Calculated properties

| compound | case | method | remark | Arrhenius activation energy for reaction from the adsorbed state (250 °C) [eV] | log10 of the frequency factor for reaction of the adsorbed molecule in s⁻¹ at 250 °C | common logarithm of the forward reaction rate coefficient (per second, from the adsorbed state) at 250 °C | log10 of the reaction probability at 250 °C |
|---|---|---|---|---|---|---|---|
| clean Cu(110) surface | reaction [C4H9S]* + HfCl4 → Cl* + [C4H9S]HfCl3 at a full inhibitor layer of butanethiol (bound by BuSH → C4H9S* + ½ H2; 5.6 per nm²), less one molecule per cell,, 1.08 nm² cell, gas at 10 Pa | transition-state theory on r²SCAN+rVV10 | not checked against measurements; from a constrained structure, not a true saddle; the products lie above the transition state; the top may be a constrained point on the way into the layer; with estimated vibrations | 0.60 | 12.6 | 6.9 | -6.1 |